Simulation summary

Calculations on Mg2ZnO3 (I4/mmm) (+2.25% biaxial strain in the (001) plane, other dimensions held) with PBE yield a harmonic mean of the directional hole effective masses of 0.885 m0.
With WC, we obtain for HfNiGe (F-43m) a ΔHf of -0.80 eV per atom.
Calculations on TlYTe2 (R-3m) (on the lattice of KYTe2) with r²SCAN yield a harmonic mean of the directional hole effective masses of 0.206 m0.
With PET-OMat-S (machine-learned potential), we obtain for GaAl2N3 (I4/mmm, no. 139) (+2% uniaxial strain along [100]) a mean κ_lat (T = 300 K) of 16.74 W/m·K, a lattice thermal conductivity perpendicular to the c axis at 300 K of 18.13 W/m·K, a lattice thermal conductivity in the c direction at 300 K of 13.95 W/m·K and a κl,avg (300 K, no isotope scattering) of 16.81 W/m·K.